DFT results

- monoclinic Cu1 Ge1 Rb1 S3 (C2/c): DFT-r2SCAN density ρ 3.71 g/cc, decomposition energy (negative if stable) 6 meV atom⁻¹, energy of cohesion 3.66 eV atom⁻¹
- monoclinic O11 Ti6 (001) (C2/m): DFT-r2SCAN surface energy σ 0.7 J/m²
- PdS2O7 (Cmcm): GW (G0W0 from r2SCAN) calculated band gap 3.1 eV
- Ni2BeSi (P4/mmm): a learned potential, on a structure that the potential relaxed and DFT didn't MLIP-relaxed volume (no DFT relaxation) 9.86 Å³/atom, formation energy from a machine-learning potential on its own relaxed structure without DFT relaxation -0.422 eV atom⁻¹, ΔE_MLIP vs. competing phases (MLIP-relaxed, not DFT-relaxed) 96 meV atom⁻¹
- tetragonal Co5 Ir1 Ta2 (P4/mmm): DFT-r2SCAN V/N 12 Å³/atom
- tetragonal Ba4 In1 Pb4 Zr27 (P4/mmm): DFT-r2SCAN V/N 27 Å³/atom
- LaPt3Au2 (R3m), (10-11) surface: DFT-r2SCAN surface energy σ 1.3 J/m²
- rhombohedral Cs4 I12 Mg3 Pb1 (011̄2) (R3̄m): DFT-r2SCAN surface energy σ 0.1 J/m²
- MoO3 (Pnma), (001) surface: r2SCAN+U surface energy σ 0.3 J/m²
- Hf4O2N3 (R-3m), (0001) surface: the study of adsorption in HSE06+D4 (starting from r2SCAN's structures) ΔE_ads of H (HSE06-D4) 0.67 eV
- SrLa2Y5NiBi6S2 (P63mc): r2SCAN+rVV10 K0 64 GPa
- monoclinic K1 Sc21 Te32 (P2/m): r2SCAN+rVV10 shear modulus 14 GPa, Young's modulus 35 GPa